| Crystal | System | Functional | Remark | Result |
|---|---|---|---|---|
| 4H-SiC (P63mc) at a substitutional Al doping level of 3.8×10²⁰/cm³ (0.781% of Si lattice sites) | ordered neutral h-site dopants, 4 C neighbors, undoped-host lattice (r2SCAN), site sym. 3m, w/o SOC | TASK on r2SCAN geometries | not checked against measurements; another form is close in energy, and other methods may prefer it | Fermi level depth below the valence band maximum (undoped host, rigid-band approximation, same hole concentration) 0.087 eV; N(EF) of the undoped host with rigid bands at the same hole concentration 6.5e+21 per eV per cm³ |
| F-43m InP with [Ge_P] = 1.2×10²¹ cm⁻³ (6.25% of P sites) | neutral dopants in a periodic supercell, lattice constants fixed at the undoped r2SCAN+rVV10 values, without SOC | DFT-r2SCAN | not checked against measurements | εv − εF 0.218 eV; distance of the Fermi level below the bottom of the conduction band 1.164 eV |
| 3C-SiC crystal (F-43m) with 3.0×10²¹ boron atoms per cubic centimeter incorporated on 6.25% of its silicon sites | periodic charge-neutral doping, pristine r2SCAN lattice constants, SOC not included | LAK on r2SCAN geometries | not checked against measurements | εv − εF 0.262 eV; distance of the Fermi level below the bottom of the conduction band 2.391 eV |
| 4H-SiC (P63mc) with Ga on 2.08% of the Si sites (1.0×10²¹ cm⁻³) | periodic array of neutral dopants, site beside 4 C (hexagonal), at the undoped r2SCAN lattice, site symmetry 3m, no spin-orbit coupling | HSE06 on r2SCAN geometries | not checked against measurements; another form is close in energy, and other methods may prefer it | Fermi energy below the valence band edge for jellium doping of the pure host to the same hole density 0.183 eV |
| F-43m SiGe containing 3.7×10²⁰ cm⁻³ of In_Si defects (1.56% of Si sites) | ordered alloy, periodic dopants in charge state q = 0, undoped lattice parameters from r2SCAN, w/o SOC | DFT-r2SCAN | not checked against measurements | Fermi energy below the valence band edge for jellium doping of the pure host to the same hole density 0.190 eV |
| 3C-SiC crystal (F-43m) with 1.5×10²¹ boron atoms per cubic centimeter incorporated on 3.12% of its silicon sites | periodic charge-neutral doping, pristine r2SCAN lattice constants, SOC not included | LAK on r2SCAN geometries | not checked against measurements | Fermi level depth below the valence band maximum (undoped host, rigid-band approximation, same hole concentration) 0.163 eV; N(EF) of the undoped host with rigid bands at the same hole concentration 1.3e+22 per eV per cm³ |
| Mo-site-doped 2H-MoS₂ (P63/mmc) with an atomic ratio Nb/(Mo + Nb) of 4.17% (7.7×10²⁰ cm⁻³) | layered crystal in bulk form, neutral dopant superlattice, r2SCAN+rVV10 cell parameters of the undoped host, SOC excluded | HSE06 on r2SCAN+rVV10 geometries | not checked against measurements | Fermi level depth below the valence band maximum (undoped host, rigid-band approximation, same hole concentration) 0.408 eV; N(EF) of the undoped host with rigid bands at the same hole concentration 3.2e+21 per eV per cm³ |
| Al-doped Si (Fd-3m, 7.7×10²⁰ cm⁻³, 1.56 at.% substitutional Al) | periodic charge-neutral doping, pristine r2SCAN lattice constants, SOC not included | TASK on r2SCAN geometries | not checked against measurements | Fermi level depth below the valence band maximum (undoped host, rigid-band approximation, same hole concentration) 0.290 eV; N(EF) of the undoped host with rigid bands at the same hole concentration 4.2e+21 per eV per cm³ |